Computed values

| formula | symmetry | system | functional | remark | result |
|---|---|---|---|---|---|
| rutile SnO2 | - | In_Sn, in its lowest form at each charge | DD-r²SCAN | not checked against measurements | transition level above valence band (0/-1) 1.16 eV; pressure coefficient of the transition level's height above the valence band (0/-1) -5 meV/GPa; pressure coefficient of the transition level's depth below the conduction band (0/-1) 59 meV/GPa |
| initially bare amorphous Al2O3, after adsorbing 9.9 HCl per nm² | - | 1.11 nm² cell | r²SCAN+rVV10 | a rebuilt layer, which a real surface needn't reach; one patch of a glass that a learned potential made | mean Bader charge (added Cl bonded to 1 Al) -0.82 e; mean Cl-Al bond length (added Cl bonded to 1 Al) 2.132 Å |
| α-cristobalite SiO2(101) with 4.9 single silanols per nm² | - | etch step (*O)3SiF + HCl(g) → (*O)2SiClF + *OH (HCl breaking the Si-O back bond), 1.63 nm² cell | ωB97M-V//r²SCAN+rVV10 with a CCSD(T) cluster correction | not checked against measurements | adsorption energy before reaction (negative if bound) -0.43 eV; reaction energy (from the separated reactants to the product) 0.90 eV |
| diffusion of the Si vacancy in bulk CoSi2 | - | - | r2SCAN | this method missed its lab check | migration barrier 1.91 eV |
| InN | P6_3mc | Ti solute atom at an In lattice site near the I2 SF on (0001), charge +1 | r2SCAN | not checked against measurements | segregation energy (on the site nearest the fault plane, negative if bound, from the side of the polar fault on which the guest's energy is lower) 0.143 eV; segregation energy (on the lowest site near the fault, negative if bound, from the side of the polar fault on which the guest's energy is lower) 0.003 eV |
| clean W(110) surface | - | reaction [S]* + Mo(CO)6 → [S]Mo(CO)5* + CO at a full inhibitor layer of benzenethiol (bound by PhSH → C6H5* + S* + ½ H2; 2.0 per nm²), 1.48 nm² cell, gas at 10 Pa | transition-state theory on rev-vdW-DF2//r²SCAN+rVV10 | not checked against measurements; from a constrained structure, not a true saddle; with estimated vibrations | log10 of the net rate per site in s⁻¹, ignoring competing reactions (150 °C) -0.8; log10 of the net rate per site in s⁻¹, ignoring competing reactions (250 °C) -1.8; log10 of the net rate per site in s⁻¹, ignoring competing reactions (350 °C) -1.2 |
| InCu4Mg | F-43m | r2SCAN structure | LAK + Boltzmann transport with a constant mean free path | not checked against measurements | transverse orbital magnetoresistance Δρ/ρ (averaged over three axes, with field times mean free path at 100 T nm) 1.6 %; transverse orbital magnetoresistance Δρ/ρ (averaged over three axes, with field times mean free path at 1000 T nm) 45 %; longitudinal orbital magnetoresistance Δρ/ρ (averaged over three axes, with field times mean free path at 100 T nm) 0.90 %; longitudinal orbital magnetoresistance Δρ/ρ (averaged over three axes, with field times mean free path at 1000 T nm) 23 % |
| freestanding ZrO2 membrane with (011) faces and 7 cation layers, derived from the centrosymmetric Pbcn polymorph | - | indexed on a 5.0 × 5.6 × 5.2 Å cell, bare | PBEsol on r²SCAN+rVV10 geometries | not checked against measurements | energy of the crystal that it was cut from relative to the bulk monoclinic (P21/c) phase 159.5 meV per cation |
| InGaZnO4 (amorphous, quench rate = 270 K/ps) | - | O atom (bonded to 3 In; 3.90 Å from the defect) at interstitial H (charge -1; as H on metal; nearest metals In at 1.8 Å, In at 2.8 Å, Zn at 3.1 Å, Ga at 3.1 Å and Zn at 3.3 Å) | HSE06 on r²SCAN geometries | such values missed their lab check; a learned potential made the glass; usually not the lowest form at this charge | quadrupole coupling C_Q of ¹⁷O 3.94 MHz |
| H at the coincidence interface of Ir(111) with N-terminated TiN(111) | - | most stable site, one solute atom per 1.02 nm², matched at 16:13 surface cells, rotated by 13.9°, TiN strained by 0.8% and 0.8% | r2SCAN | an idealized interface, with no sites tried inside the TiN | shortest H-Ir distance from the solute 1.69 Å; shortest H-N distance from the solute 2.32 Å; Bader charge of the H solute -0.06 e; Voronoi volume of the H solute 14.7 Å³ |
| InNi2La | Pmma | r2SCAN structure, axes b < a < c | PBEsol + Boltzmann transport with a constant mean free path | the same calculation in r2SCAN missed its lab check | apparent carrier density from the size of the mean Hall coefficient at 295 K 22.3 ×10²² cm⁻³; Hall mobility at 295 K per nm of mean free path 0.159 cm²/(V s) |
| an interstitial N2 molecule in amorphous In-Ga-Zn oxide (In:Ga:Zn = 1:1:4) | - | at a site beside a void where it rests at charge 0 as an N2 molecule, with N bonded to no metal, and N bonded to no metal, Fermi level at the conduction band minimum, against N2 gas | HSE06 | a learned potential made the glass; not checked against measurements; without dispersion; one site in one model | formation energy (charge 0) 0.67 eV |
| two-atom system of uncharged Ca and Zn in free space | - | lowest electronic state found, spin-unrestricted | scalar-relativistic PBE0 | unlike r2SCAN's | net number of unpaired spins (0.3 Å apart) 0.00; net number of unpaired spins (2.4 Å apart) 0.00 |
| gaseous GeFBr3 | - | name: tribromofluorogermane | binary-encounter-Bethe (BEB) theory on Hartree-Fock orbitals with an ωB97M-V threshold | not checked against measurements | total electron-impact ionization cross section at 100 eV 13.6 Å²; total electron-impact ionization cross section at 200 eV 10.5 Å²; total electron-impact ionization cross section at 500 eV 6.07 Å²; total electron-impact ionization cross section at 1000 eV 3.65 Å² |
| H/Ge(111) at a coverage of one H on every top-layer Ge atom | - | etch step (*Ge)3GeH + HF(g) → (*Ge)2GeHF + *GeH (HF breaking the Ge-Ge back bond), 1.25 nm² cell | r²SCAN+rVV10 | this method missed its lab check on barriers | activation barrier (from the adsorbed state) 1.92 eV; transition-state energy (relative to the separated reactants) 1.76 eV; reverse barrier 1.18 eV |
| clean Mo(110) surface | - | C atom (in C2H6Al; bonded to 3 H and Al) of the adsorbed product of the step AlMe3 → AlMe2* + Me*, coverage 0.89 per nm² | r²SCAN ΔSCF on r²SCAN+rVV10 geometries | its lab check passed, but had no case like this; the product may have lower forms | core-level C 1s binding energy (from the Fermi level, calibrated to one measured line) 283.31 eV |
| freestanding HfO2 membrane with (001) faces and 4 cation layers, derived from the polar oIII polymorph (Pca2_1) | - | polar axis c, bare, faces named by its polarization as cut | r²SCAN+rVV10 | not checked against measurements; the film left that phase as it relaxed, and what it became depends on the search | excess stress per face along the cell's 5.01 Å edge (positive if tensile) 4.25 N/m; excess stress per face perpendicular to the cell's 5.01 Å edge (positive if tensile) 5.52 N/m; magnitude of the shear excess stress per face along the cell's 5.01 Å edge 5.12 N/m |
| one additional H atom incorporated in an amorphous Ti35Si22N43 matrix | - | in one cell, at the most stable site, with nearby atoms Ti 1.84, Ti 1.84, Ti 1.93 Å away | r2SCAN | a learned potential made the glass | Bader charge of H -0.54 e; rough partial volume of H 2.9 Å³; change in the cell's magnetic moment on adding H 0.31 μB; largest displacement of a host atom (one of Ti) 0.14 Å |
| sinoite (Si2N2O) | - | Al_Si, charge +1, spin 1, about C1 symmetry, nucleus: Si with 1 O at 1.60 Å and 3 N at 1.70 to 1.77 Å, 1.77 Å from the atom with the most spin | PBEsol on HSE06 geometries | the isotropic part lacks core polarization | isotropic ²⁹Si hyperfine coupling a 8.59 MHz; axial ²⁹Si hyperfine coupling b (A∥ = a + 2b) 0.16 MHz |
| F⁺ fragment ion production via e⁻ + ZrF(OH)2 → Zr(OH)2 + F⁺ + 2e⁻ in the gas phase | - | - | PBE0-D3(BJ)//ωB97X-D3(BJ) | not checked against measurements; a ground state's spin is unsure | thermochemical threshold energy at 0 K 24.24 eV |
| WSi2 | I4/mmm | random substitution of silicon by boron, 3.2 per 100 lattice sites, or 5% of the Si sites | LDA on PBEsol geometries | - | density of states at the Fermi level 0.17 states/(eV atom) |
| gas-phase dissociation Ru(cod)(CO)2 → Ru(CO)2 + cod | - | cod: 1,5-cyclooctadiene | PBE0-D3(BJ)//ωB97X-D3(BJ) | not checked against measurements | bond dissociation energy at 0 K 2.75 eV |
| gas-phase oxidative addition Rh(C2H4)Cp + H2 → RhH2(C2H4)Cp | - | - | PW6B95-D3(BJ)//ωB97X-D3(BJ) | the same calculation in ωB97M-V missed its lab check on transition metals' reaction enthalpies | reaction enthalpy at 298 K -99.5 kJ/mol |
| fluorinated bixbyite In2O3(111), with 3.4 bridging F per nm² | - | etch step *InF + *O + HF(g) + H2O(g) → *InF-F + *O-H + H2O(g) (HF splitting its H-F bond over InF and O, with H2O as the proton's relay), at a site with one In that starts bonded to O at 2.15, O at 2.16, O at 2.20, O at 2.25, O at 2.27 and F at 2.28 Å, 1.78 nm² cell | rev-vdW-DF2//r²SCAN+rVV10 | not checked against measurements; no saddle was found; other bonds change too; the barrier from the intact adsorbed state is unknown; the path is probably at a poor site | overall barrier (largest rise from any state to a later one, desorption included) 0.49 eV |
| 4H-SiC | - | Tc_Si, in its lowest form at each charge | DD-r²SCAN | not checked against measurements | lowest principal value of the elastic dipole (positive if it expands the crystal) (charge 0) 6.6 eV; middle principal value of the elastic dipole (positive if it expands the crystal) (charge 0) 9.1 eV; highest principal value of the elastic dipole (positive if it expands the crystal) (charge 0) 11.7 eV |
| interstitial H near the interface of Si0.5Ge0.5 strained to Si(001) | - | 6.8 Å into the Si from interface 1, bonded to 2 Si at charge +1, bonded to 1 Si at charge -1 | HISS | one site in one model; shallow levels aren't counted | stable charge with the Fermi level at the VBM of Si0.5Ge0.5 1 e; stable charge with the Fermi level at the CBM of Si0.5Ge0.5 -1 e |
| sphalerite-structure Al0.75Sc0.25N:Gd (16.7 at.% of cations) | - | stress-free, one quasi-random Al28Sc12Gd8N48 cell | r2SCAN | not checked against measurements | lattice constant a 4.649 Å |
| (In, Ta) co-doped monoclinic HfO2 (P21/c) with 3.12% In and 3.12% Ta on the cation sites | - | stress-free, one quasi-random Hf30InTaO64 cell | PBEsol | not checked against measurements | energy relative to the polar Pca21 phase -57.6 meV per formula unit |
| dissociation of adsorbed Mo(NH2)I into adsorbed Mo(NH)I and H on Mo/N-terminated β-Mo2N(001) | - | - | harmonic transition-state theory on RPBE//rev-vdW-DF2 | the program warned about an electronic state | log10 of the forward rate constant in s⁻¹ (200 °C) 1.3; log10 of the forward rate constant in s⁻¹ (300 °C) 3.4; log10 of the forward rate constant in s⁻¹ (400 °C) 4.9; log10 of the backward rate constant in s⁻¹ (300 °C, per site at unit coverages) 1.8 |
| two-atom system of uncharged Nb and Sb in free space | - | lowest electronic state found, classical scattering by the repulsive part of the potential, by centre-of-mass energy | scalar-relativistic PBE0 | not checked against measurements | momentum-transfer cross section (at 100 eV) 5.47 Å²; momentum-transfer cross section (at 300 eV) 3.41 Å²; momentum-transfer cross section (at 1000 eV) 1.88 Å²; momentum-transfer cross section (at 3000 eV) 1.02 Å² |
| SiClOC(CH3)(CHC(CH3)(O))* → SiOC(CH3)(CHC(CH3)(O))* + Cl* on Ni/Si-terminated NiSi(111) | - | - | RPBE//rev-vdW-DF2 | - | activation barrier from the adsorbed reactant 0.73 eV |
| H ingress at the Si-terminated (011) face of IrSi | - | axes b < a < c, the most weakly bound atom of an adsorbed layer of 10.2 H atoms/nm² (8 per cell), with the others left on the surface, from its most stable site on the surface to that up to 2.15 Å deep | r²SCAN+rVV10 on rescaled rev-vdW-DF2 geometries | not checked against measurements | overall barrier (without zero-point energy) 1.56 eV |